A Cu atom occupying a Si lattice site (CuSi) in 4H-silicon carbide (4H polytype, charge 0, spin 3/2, on the hexagonal site of Si, about C3v symmetry, nucleus: C with 3 Si at 1.86 to 1.87 Å and 1 Cu at 2.01 Å, 2.01 Å from the atom with the most spin, mean of 3 alike) was studied in r2SCAN on HSE06 geometries (remark: in a test radical the isotropic part was over 25% off the all-electron value), where its isotropic HFCC for ¹³C equals 24.5 MHz and its dipolar part of the ¹³C hyperfine interaction, (A∥ − A_iso)/2 equals 11.1 MHz. A C–H defect pair (C_i–H_i) in cubic diamond (carbon) (charge 0, spin 1/2, about Cs symmetry, nucleus: C with 4 C at 1.50 to 1.56 Å, 2.21 Å from the atom with the most spin, mean of 2 alike) was studied in PBEsol on HSE06 geometries, where its isotropic HFCC for ¹³C equals 37.5 MHz, its dipolar part of the ¹³C hyperfine interaction, (A∥ − A_iso)/2 equals 3.48 MHz and its spin density integrated over the atom's Voronoi cell equals 0.032 electrons.